Computed values

formula; symmetry; functional; formation energy per atom [eV per atom]
Cu₂RhAl₃; Cmmm, No. 65; r2SCAN+rVV10; -0.55